Computed values

trigonal GeSiSn (space group P3m1), V_Ge[0] (next to 1 Ge and 3 Sn), 24-atom cell, from the pure elements | DFT (LDA) (remark: doubtful: it includes the strain energy of another functional's geometry) | formation energy E_f: 1.87 eV
InGaTe2 (space group Pm), neutral Te-on-In antisite (site 1 of 3), 24-atom cell, from the pure elements | PET-OMat-S (machine-learned potential) | formation energy E_f: 0.65 eV
rhombohedral lithium gallium telluride (LiGaTe2) (space group R3m), V_Te[0] (next to 1 Ga and 3 Li), 28-atom cell, from the pure elements | DFT (LDA) (remark: doubtful: it includes the strain energy of another functional's geometry) | formation energy E_f: 0.84 eV
tetragonal lead titanate (space group P4mm), F_O (next to 2 Ti), 1 in 18 | DFT-PBEsol (remark: doubtful) | total spin moment per cell: 0.333 μB | maximum spin magnetic moment on a single atom: 0.069 μB
hexagonal PbSe2Ta (space group P-6m2), W_Ta, 11.1% W | DFT-PBEsol (remark: doubtful) | density of states within about 0.4 eV of the Fermi energy: 0.317 states/eV per atom
monoclinic ordered Ga0.4Al0.6As (space group Cm), As_Ga[0] (site 2 of 2), 30-atom cell, from the pure elements | SevenNet-0+D3(BJ) (machine-learned potential) | formation energy E_f: 1.41 eV
orthorhombic ordered Sn0.75Ge0.25O2 (space group Immm), Sb_Sn (site 1 of 2), 1 in 6 | MACE-MPA-0 (machine-learned potential) | energy of substitution: 0.98 eV
monoclinic ordered Hf0.5Ti0.5Ge0.5Si1.5 (space group C2) | DFT (r2SCAN) | lattice constant a: 4.966 Å | b: 8.533 Å | cell length c: 5.033 Å | crystal density: 6.852 g/cm³ | mean distance to the closest neighbouring atom: 2.601 Å | average distance d_avg from Hf to the 10 nearest atoms: 2.770 Å
Ag2TiWO6 (space group R3) | DFT-PBE | E_f: -1.72 eV/atom
orthorhombic ordered W0.25Mo0.75Te2 (space group Pmm2), V_Te[0] (site 3 of 4), 24-atom cell, from the pure elements | LAK (remark: doubtful: it includes the strain energy of another functional's geometry) | formation energy E_f: 2.44 eV
monoclinic InO3Sc (100) (space group C2/m), 23.0 Å film | DFT (LDA) | electron affinity: 4.31 eV
orthorhombic CLi2Sr2Te (100) (space group Pmn21), 4.1 Å film | PBE+D3(BJ) | VBM depth below vacuum: 1.25 eV